{"compound": "GeVO₄", "space_group": "#109", "method": "r²SCAN+U", "mean Bader basin volume (Ge) [Å³]": 6.0, "mean Bader basin volume (V) [Å³]": 6.8, "mean Bader basin volume (O) [Å³]": 11.1}
{"compound": "TbNiGa", "space_group": "Pnma", "method": "r2SCAN meta-GGA", "volume [Å³/atom]": 17.8}